Simulation summary

RPBE on rescaled r²SCAN geometries run on one oxygen atom introduced into the amorphous Ru₈₀P₂₀ structure, mean over supercells, 50 % occupancy of the lowest-energy site vs. ideal triplet O₂ gas (remark: not checked against measurements; a most stable site has a host atom moved to another place, and a lower one may have been missed; a learned potential made the glass) finished: lg(p_gas/bar) at 25 °C = 3.7, lg(p_gas/bar) at 100 °C = 4.9, lg(p_gas/bar) at 400 °C = 7.0